First-principles data

As1 Pb1 Rh2 (space group Pmc2$_{1}$, No. 26), at the lattice parameters of Rh$_{2}$GeAs
functional: HSE12
D(E) averaged from about 0.2 eV below to about 0.2 eV above E$_{F}$: 0.119 states/eV per atom

Fe1 Ge2 Hf1 Mn1 (space group I$\bar{4}$m2, No. 119)
functional: HSE06
D(E) averaged from about 0.2 eV below to about 0.2 eV above E$_{F}$: 0.240 states/eV per atom
spin polarization near the Fermi level: -4.71 %
largest local magnetic moment (spin contribution): 3.750 μ_B

Co1 Pd2 (space group Immm, No. 71)
functional: MS-B86bl
D(E) averaged from about 0.2 eV below to about 0.2 eV above E$_{F}$: 0.569 states/eV per atom
mean magnitude of the group velocity on the Fermi surface: 5.166 10⁵ m/s
spin polarization near the Fermi level: -47.98 %
largest local magnetic moment (spin contribution): 2.166 μ_B

Cr1 Ta2 Zn1 (space group P4/mmm, No. 123)
functional: SCAN
D(E) averaged from about 0.2 eV below to about 0.2 eV above E$_{F}$: 0.338 states/eV per atom
mean magnitude of the group velocity on the Fermi surface: 3.534 10⁵ m/s

Cu1 Fe2 Zr3 (space group Cmmm, No. 65), +1% isotropic strain within the (001) plane
functional: AM05
D(E) averaged from about 0.2 eV below to about 0.2 eV above E$_{F}$: 0.703 states/eV per atom

Hf1 N2 Si1 V4 (space group P$\bar{6}$m2, No. 187)
functional: vdW-DF3-opt2
D(E) averaged from about 0.2 eV below to about 0.2 eV above E$_{F}$: 0.870 states/eV per atom

Al3 Ir3 Nb1 Ta2 (space group Amm2, No. 38)
functional: optB88-vdW
D(E) averaged from about 0.2 eV below to about 0.2 eV above E$_{F}$: 0.423 states/eV per atom

MgPdRuGe2 (space group I-4m2)
functional: r2SCAN
D(E) averaged from about 0.2 eV below to about 0.2 eV above E$_{F}$: 0.406 states/eV per atom

Au1 Rh7 (space group Fm$\bar{3}$m, No. 225)
functional: r²SCAN+rVV10
D(E) averaged from about 0.2 eV below to about 0.2 eV above E$_{F}$: 1.566 states/eV per atom

Mn4 Pd1 Pt1 (space group Amm2, No. 38)
functional: r2SCAN
remark: doubtful: the run may have ended in a false, metastable or unconverged electronic or spin state
D(E) averaged from about 0.2 eV below to about 0.2 eV above E$_{F}$: 0.905 states/eV per atom
spin polarization near the Fermi level: 7.16 %
largest local magnetic moment (spin contribution): 3.493 μ_B

Ge2 Ni1 Si2 Ti3 (space group Pmm2, No. 25)
functional: WC
D(E) averaged from about 0.2 eV below to about 0.2 eV above E$_{F}$: 0.542 states/eV per atom

Hf4AuGeC2 (space group P-6m2), -1.5% biaxial strain in the (0001) plane
functional: r²SCAN+SOC
D(E) averaged from about 0.2 eV below to about 0.2 eV above E$_{F}$: 0.427 states/eV per atom
elastic strain energy: 7.330 meV/atom
mean in-plane normal stress in the tension-positive convention: -4.967 GPa